DFT results

With r2SCAN + spin-orbit coupling, we obtain for holes in Na2ThF6 in P321 (remark: The holes are so heavy that they may hop rather than move in bands, which the calculation assumes) a max. power factor/τ (T = 300 K) of 16 ×10¹⁰ W/(m K² s), a max. power factor/τ (T = 600 K) of 20 ×10¹⁰ W/(m K² s) and a max. power factor/τ (T = 900 K) of 19 ×10¹⁰ W/(m K² s).